ordered Hf0.5Zr0.5S1.75Se0.25 (#8)
functional: v2-sregTM
remark: doubtful
CBM effective mass: 0.63 m_0

Al2S2Te (#12)
functional: rev-vdW-DF2
CBM effective mass: 0.52 m_0

SrSbO3 (#146)
functional: EV93
CBM effective mass: 1.21 m_0

MgAl2S2Se2 (P1)
functional: mBJ
CBM effective mass: 0.38 m_0

Pb6S5Te (#12)
functional: DFT (PBEsol)
remark: doubtful: the gap is so narrow that the bands may be inverted
CBM effective mass: 0.12 m_0

ordered Mg0.2Hg0.4Zn0.4Se (#119)
functional: DFT (r2SCAN)
CBM effective mass: 0.09 m_0

InAl2B2As5 (#8)
functional: r2SCAN+SOC
CBM effective mass: 0.33 m_0

Li3BrI2 (#44)
functional: DFT (r2SCAN)
CBM effective mass: 0.38 m_0